First-principles data

c-Si, substitutional Pt, charge +1, spin 1/2, about C3v symmetry, nucleus: Si with 4 Si at 2.36 Å, 9.81 Å from the atom with the most spin, mean of 3 alike / DD-PBE0 on HSE06 geometries (remark: rough, as it's sensitive to the k-mesh; the isotropic part lacks core polarization) / isotropic ²⁹Si hyperfine coupling a -2.57 MHz / axial ²⁹Si hyperfine coupling b (A∥ = a + 2b) -1.19 MHz